Task: estimate the r²SCAN result for Y3HfGa12 in P4/mmm.
Answer: Ga 4p orbital occupancy per atom 1.9 and occupied Ga 4p band centre relative to EF -3.50 eV

Q: What does r²SCAN give for Mg2TiIn4 in I4/mmm?
A: The Ti 3d orbital occupancy per atom is 3.1, the occupied Ti 3d band centre relative to EF is -1.44 eV, the In 5s orbital occupancy per atom is 1.3, the occupied In 5s band centre relative to EF is -5.89 eV, the In 5p orbital occupancy per atom is 2.5 and the occupied In 5p band centre relative to EF is -3.09 eV.

Q: What does r2SCAN+rVV10 give for C7H20Cl3CoN4O5 in Pc?
A: The C 2p orbital occupancy per atom is 2.8, the occupied C 2p band centre relative to the VBM is -5.20 eV, the O 2p orbital occupancy per atom is 4.7, the occupied O 2p band centre relative to the VBM is -3.62 eV, the Cl 3p orbital occupancy per atom is 4.2 and the occupied Cl 3p band centre relative to the VBM is -2.26 eV.

Q: What does r²SCAN give for CoIrGe4 in P4/mmm?
A: The Ge 4p orbital occupancy per atom is 2.6 and the occupied Ge 4p band centre relative to EF is -4.24 eV.